Simulation summary

## amorphous InGaZnO4, Zn atom (bonded to 4 O; 3.35 Å from the defect) at an O vacancy holding one H (charge +1; as H on metal; the missing O was bonded to 1 In and 2 Ga; nearest metals Ga at 1.9 Å, Ga at 2.1 Å, In at 2.3 Å, Zn at 2.8 Å and Zn at 3.1 Å)
DFT (r2SCAN) results
remark: such values missed their lab check; a learned potential made the glass; includes a lasting rearrangement of the glass
⁶⁷Zn NMR quadrupolar coupling parameter C_Q: 21.3 MHz
asymmetry parameter η of the electric field gradient tensor: 0.19